- BaHgP (P63/mmc): HSE06 density of states within about 0.2 eV of the Fermi level 0.714 states/eV per atom
- Tl2FeFCl3 (Immm, no. 71): LDA (remark: not the ground state) density of states within about 0.2 eV of the Fermi level 0.688 states/eV per atom, spin polarisation near the Fermi level -100 %, largest spin moment on one atom 3.538 μB
- MnAl (P4/mmm, no. 123), uniaxial strain ε = +1.5% along [110]: r2SCAN density of states within about 0.2 eV of the Fermi level 0.514 states/eV per atom, mean Fermi velocity 5.184 10⁵ m/s, spin polarisation near the Fermi level -46.48 %, largest spin moment on one atom 2.724 μB, energy relative to the unstrained cell 1.553 meV/atom, uniaxial stress, positive in tension 2.409 GPa [observed: unstrained MnAl (τ, P4/mmm): ordered moment 1.94 μB (for Mn)]
- Nb2TiTa2C5 (R3m), at 4 GPa: PBEsol density of states within about 0.2 eV of the Fermi level 0.303 states/eV per atom
- Pd6Se (R-3m, no. 166), at the lattice parameters of Pd6Te: rev-vdW-DF2 density of states within about 0.2 eV of the Fermi level 0.831 states/eV per atom
- Ba3Ge4 (Immm, no. 71), P = 3 GPa: r2SCAN density of states within about 0.2 eV of the Fermi level 0.443 states/eV per atom
- SnAu2SbBi2 (Cm, no. 8), P = 4 GPa: HSE06 (remark: doubtful: it relaxed to a cell whose proportions differ from the given one's by over 8%) density of states within about 0.2 eV of the Fermi level 0.290 states/eV per atom
- Mn4NiAl5 (P4/mmm), +2% biaxial strain in the (100) plane, other dimensions held: PBEsol density of states within about 0.2 eV of the Fermi level 0.512 states/eV per atom, spin polarisation near the Fermi level -33.91 %, largest spin moment on one atom 2.333 μB, energy relative to the unstrained cell 9.690 meV/atom, mean in-plane stress, positive in tension 6.030 GPa
- CsNa2As (R3m, no. 160): PBEsol density of states within about 0.2 eV of the Fermi level 0.251 states/eV per atom, mean Fermi velocity 1.272 10⁵ m/s
- RhSn2 (I4/mcm), +2% biaxial strain in the (001) plane, other dimensions held: MGGAC density of states within about 0.2 eV of the Fermi level 0.374 states/eV per atom
- ScPt2Cd (Fm-3m, no. 225): TM density of states within about 0.2 eV of the Fermi level 0.473 states/eV per atom, mean Fermi velocity 7.493 10⁵ m/s
- La2NiVO6 (R-3, no. 148): PBEsol density of states within about 0.2 eV of the Fermi level 0.489 states/eV per atom, spin polarisation near the Fermi level -99.92 %, largest spin moment on one atom 1.390 μB